Simulation summary

Formula	Symmetry	Case	Method	Calculated electronic band gap [eV]
TiNbRu$_4$IrAl$_3$	Amm2, orthorhombic	-	DFT-PBE	0.00
ordered Hf$_{0.75}$Zr$_{0.25}$O$_2$	Amm2, orthorhombic	under uniaxial strain of -0.8% in the [100] direction	HSE06@PBE	6.35